Computed values

model of the native oxide film on cobalt, wurtzite CoO(0001) with bridging OH at a surface density of 5.7 nm⁻², Mo(C6H6)2 adsorbed, at a gas pressure of 10 Pa, in a 1.40 nm² simulation cell | transition-state theory on optB88-vdW//r2SCAN+rVV10 (remark: not checked against measurements; a structure isn't fully relaxed; this method nearly closes the oxide's gap) | log₁₀ of the equilibrium fractional surface coverage of the undissociated molecule at 250 °C, reactions excluded: -5.0
NH2/H-terminated Si(100)-(2×1) (one of each per dimer, all NH2 on the same side of the dimer row), Mo(CO)6 adsorbed, at a gas pressure of 10 Pa, in a 1.18 nm² simulation cell | transition-state theory on HSE06-D3(BJ)//r2SCAN+rVV10 (remark: not checked against measurements) | log₁₀ of the equilibrium fractional surface coverage of the undissociated molecule at 250 °C, reactions excluded: -8.1
bare tungsten(110), MoCl5 adsorbed on a full inhibitor layer of pinacolborane (bound by HBpin → BC6H12O2* + ½ H2; 2.7 per nm²), at a gas pressure of 10 Pa, in a 1.48 nm² simulation cell | transition-state theory on r2SCAN+rVV10 (remark: not checked against measurements; each molecule is taken to wait as the bound ion; it binds more strongly between the inhibitors; the adsorbed precursor is ionized, so this holds only at about one per cell; with estimated vibrations) | log₁₀ of the equilibrium fractional surface coverage of the undissociated molecule at 400 °C, reactions excluded: 0.0
bare copper(111), HfCl4 adsorbed on a full inhibitor layer of butyltrihydroxysilane (bound by Si(nBu)(OH)3 → SiC4H11O3* + ½ H2; 5.4 per nm²), at a gas pressure of 10 Pa, in a 1.48 nm² simulation cell | transition-state theory on r2SCAN+rVV10 (remark: not checked against measurements; the reference layer relaxed to a lower form; with estimated vibrations) | log₁₀ of the equilibrium fractional surface coverage of the undissociated molecule at 250 °C, reactions excluded: -10.4